Q: What does r2SCAN meta-GGA give for a neutral missing Sn atom (VSn) in rhombohedral FeLa2O6Sn [R-3, rhombohedral] (40-atom supercell, elemental reference states) (remark: not the ground state; doubtful)?
A: The formation energy is 0.15 eV.

Task: estimate the DFT-LDA result for a neutral missing Ca atom (VCa) (8-fold site) in tetragonal Ag2Ca3Mg [P4/mmm, tetragonal] (24-atom supercell, elemental reference states) (remark: doubtful: it includes the strain energy of another functional's geometry).
Answer: formation energy 1.94 eV

Task: estimate the PET-OMat-S+D3(BJ) (machine-learned potential) result for a neutral Cl-on-Br antisite (ClBr) in tetragonal AsBr2ClSr3 [P4/mmm, tetragonal] (28-atom supercell, elemental reference states).
Answer: formation energy -0.50 eV

Q: What does r2SCAN+rVV10 give for a neutral missing Sb atom (VSb) (6-fold site) in a sheet of BiSb2ScSe6 (20-atom supercell, elemental reference states) (remark: doubtful: it includes the strain energy of another functional's geometry)?
A: The formation energy is 2.57 eV.